First-principles data

r²SCAN run on In2O3 [P3121] finished: conduction-band effective mass = 0.14 m_0; vs experiment: In2O3 (Ia-3): electron mass = 0.3 m_e (density-of-states)
PW91 run on ordered Sn0.0625Si0.4375Ge0.5 [P-4m2] finished: elastic stiffness constant C13 = 44.72 GPa, elastic stiffness constant C33 = 121.6 GPa, elastic stiffness constant C44 = 60.59 GPa, VRH Poisson's ratio = 0.208, Vickers hardness predicted by an empirical model = 7.687 GPa, polycrystalline P-wave velocity = 5.843 km s⁻¹
GW (G₀W₀@LDA) run on 3C-SiC, +2% biaxial strain in the (001) plane finished: computed energy gap = 1.91 eV; vs experiment: unstrained SiC (β (cubic, 3C), F-43m): band gap = 2.3 eV
PET-OMAD-S (machine-learned potential) run on PbCdSe2 [P-6m2] (remark: doubtful: it includes the strain energy of another functional's geometry) finished: ΔHf = -0.25 eV/atom
GW (G₀W₀@PBE) run on HfGeO4 [R-3m] finished: computed lowest direct bandgap = 3.169 eV
GGA-PBE run on Al3PAs2 [Cm] finished: hole effective mass (harmonic mean over directions) = 0.274 m_0
rSCAN run on BaSnZr2O6 [Pmm2] (remark: doubtful: it includes the strain energy of another functional's geometry) finished: ΔHf = -3.15 eV/atom
MACE-MPA-0 (machine-learned potential) run on MnFeB2 [Pmc21] finished: lowest optical phonon frequency at Γ (imaginary shown as negative) = 155.8 cm-1
PBE+D3(BJ) run on TiMoS2Se2 [P3m1], on the lattice of WMoS2Se2 finished: DOS within ~0.2 eV of EF = 0.235 states/eV per atom
CHGNet 0.3.0 (machine-learned potential) run on ordered Mg0.5Zn0.5Te [P3m1], +1.2% biaxial strain in the (0001) plane finished: average volume per atom = 32.2 A^3/atom
AM05 run on VSnS4 [Cmmm], at 2 GPa finished: average volume per atom = 20.2 A^3/atom
GGA-PBEsol run on Ni2AgSn [Fm-3m] finished: DOS within ~0.2 eV of EF = 0.550 states/eV per atom, average electron speed at the Fermi level = 6.314 10⁵ m/s, Hill-averaged shear modulus GH = 34.91 GPa, Young's modulus (Voigt–Reuss–Hill average) = 97.56 GPa, elastic stiffness constant C11 = 168.6 GPa, elastic stiffness constant C12 = 153.1 GPa
LDA run on LaLuAl2O6 [P-3m1] finished: average volume per atom = 11.9 A^3/atom
GGA-PBE run on Hf2GeSiTe2 [P-4m2] (remark: doubtful: it relaxed to a cell whose proportions differ from the given one's by over 8%) finished: ΔHf = -0.69 eV/atom
GGA-PBE run on AlTaO4 [C2/m], +1.5% biaxial strain in the (001) plane, other dimensions held (remark: doubtful) finished: conduction-band effective mass = 1.37 m_0
r²SCAN run on La2O3 [Pbcn] (remark: doubtful: it includes the strain energy of another functional's geometry) finished: E − E(Ia-3) = 53.81 meV per atom
GGA-PBEsol run on TiSiC2 [P3m1], P3m1 order with 25% unlike pairs finished: average volume per atom = 11.6 A^3/atom
GGA-PBEsol run on CaGa2S4 [Cccm], -1.5% uniaxial strain along [100] (remark: doubtful) finished: hole effective mass (harmonic mean over directions) = 0.708 m_0
GGA-PBEsol run on IrPtCoAl3 [P4mm], -1.6% uniaxial strain along [100] finished: average volume per atom = 13.0 A^3/atom
GGA-PBE run on ZnAl2O4 [Fd-3m], on the lattice of ZnGa2O4 finished: VRH Poisson's ratio = 0.206, polycrystalline P-wave velocity = 7.625 km s⁻¹, polycrystalline shear wave velocity = 4.638 km s⁻¹, Debye temperature derived from elastic moduli = 689.5 K
HSE run on Pb2CdSn3Te6 [P4/mmm], +1% uniaxial strain along [110] finished: computed energy gap = 0.00 eV
GGA-PBE run on β-Sn3N4 (remark: doubtful: the gap is so narrow that the bands may be inverted) finished: hole effective mass (harmonic mean over directions) = 3.229 m_0
PET-OMAD-S (machine-learned potential) run on Y2Sc2InN5 [I4/mmm] finished: ΔHf = -1.49 eV/atom
MACE-MPA-0 (machine-learned potential) run on NaBiS2 [Cccm] finished: ΔHf = -0.75 eV/atom